Calculated properties

Ni4Bi2S [P-1, triclinic] was studied in r2SCAN+rVV10 (remark: the magnetic order is undecided), where its total magnetic moment per atom equals 0.17 μB/atom.